First-principles data

AlCd2NaS4 [No. 121] by AK13 → mh* (harmonic average over directions) 1.137 m₀
InYLi2SeS3 [No. 6] by AM05 → mh* (harmonic average over directions) 0.461 m₀
AuRbS2 [No. 127] by DFT-PBEsol (remark: doubtful) → mh* (harmonic average over directions) 7.204 m₀
ZrMgNa2Se4 [No. 10] by DFT (r2SCAN) → mh* (harmonic average over directions) 0.482 m₀
BeCdHgTe3 [Cm] by PBEsol+D3 → mh* (harmonic average over directions) 0.142 m₀
SnCa2S3 [No. 164] by DFT-PBEsol → mh* (harmonic average over directions) 0.406 m₀, Voigt–Reuss–Hill shear modulus 36.69 GPa, Hill-averaged Young's modulus 91.75 GPa, C11 104.2 GPa, C12 31.73 GPa
ZnCdCaTe2Se [No. 5] by DFT-PBEsol → mh* (harmonic average over directions) 0.999 m₀
Ag2SrS2 [No. 164] by DFT (LDA) → mh* (harmonic average over directions) 0.301 m₀, Voigt–Reuss–Hill shear modulus 27.64 GPa, Hill-averaged Young's modulus 73.82 GPa, C11 121.9 GPa, C12 55.31 GPa
ScSeF [No. 194] by DFT (LDA) → mh* (harmonic average over directions) 0.398 m₀, Voigt–Reuss–Hill shear modulus 60.47 GPa, Hill-averaged Young's modulus 155.2 GPa, C11 207.4 GPa, C12 115.0 GPa
Cs4Na4PoTe3 [I4mm] by DFT (r2SCAN) → mh* (harmonic average over directions) 0.948 m₀, frequency of the highest optical mode at Γ in the computed cell 177.2 cm^-1, CsNaPo–CsNaTe mixing energy (P4/nmm endmembers as reference) 1.120 meV/atom
Cs2SCl4IBr [No. 107] by DFT (r2SCAN) → mh* (harmonic average over directions) 1.346 m₀
ScIn2N3 [Cmc21] by DFT (LDA) → mh* (harmonic average over directions) 0.762 m₀
Ag2PdF3Br [Amm2] by OFR2 (remark: doubtful) → mh* (harmonic average over directions) 1.739 m₀
Cu4InLa3O8 [No. 166] by vdW-DF (remark: doubtful) → mh* (harmonic average over directions) 2.107 m₀
InCuBe2S4 [No. 121] by MVS → mh* (harmonic average over directions) 0.701 m₀
AlGaMgSe3Te [No. 1] by N12 (remark: doubtful) → mh* (harmonic average over directions) 1.028 m₀